We ran r2SCAN meta-GGA on olivine Lu$_2$ZnS$_4$ and found that its static dielectric constant is 13.1.

When Sr2CaPN [Ima2] is calculated with r2SCAN meta-GGA, the magnetic moment is 0.00 μB/atom.

We ran r2SCAN meta-GGA on ZrTcGa [Imma] and found that its formation energy is -0.53 eV/atom.

When AlRhO3 [R-3] is calculated with r2SCAN meta-GGA, the formation energy is -2.02 eV/atom.

We ran r2SCAN meta-GGA on K$_2$Ta$_2$NiAs$_4$ [C222] and found that its electronic permittivity is 12.49.

We ran DD-r2SCANH with spin-orbit coupling on CsSi$_4$(SeH)$_3$Se$_7$ [P1] and found that its computed band gap is 4.39 eV.

When lithium azide (LiN$_3$) [R-3m] is calculated with r2SCAN meta-GGA, the computed band gap is 0.00 eV.

We ran r2SCAN, from the optical spectrum on ThBi$_4$Te [P4/nmm] and found that its plasma energy of the free electrons is 6.16 eV.